{"formula": "amorphous Si3N4 with 4.3 NH2 and 4.3 NH per 100 Å² of surface", "case": "reaction [C6H5S]* + MoCl5 → Cl* + [C6H5S]MoCl4 at a full inhibitor layer of benzenethiol (bound by PhSH + NH2* → C6H5S* + NH3; 3.4 per nm²), less one molecule per cell,, lateral cell area 1.16 nm², under 10 Pa of gas", "xc": "transition-state theory on rev-vdW-DF2//r2SCAN+rVV10", "remark": "not checked against measurements; from a constrained structure, not a true saddle; its edge-sharing tetrahedra may be unusually reactive; one patch of a glass that a learned potential made; the slab has a lower form; with estimated vibrations", "log10 k_fwd (k_fwd in s⁻¹, adsorbed reactant) at 400 °C": -3.0}